Calculated properties

Q: What does DFT (r2SCAN) give for S on O's site next to interstitial O in monoclinic HfO2 [P21/c] (remark: S_O–O_i(0) has rearranged away from the named sites)?
A: The metastable (1+/0) defect level above the top of the valence band is 1.61 eV and the metastable acceptor ionization energy (0/1-) is 2.87 eV.